First-principles data

## aqueous species Pt(C2H3O2)(H2O)3⁺, square planar, singlet, ligand bound by 1 carboxyl O; ligand, in any protonation state: acetate
B3LYP-D4/C-PCM with no outer waters results
r(Pt–O_carboxyl): 2.003 Å
d_min(Pt–OH2): 2.032 Å
longest Pt–O(aqua) distance: 2.070 Å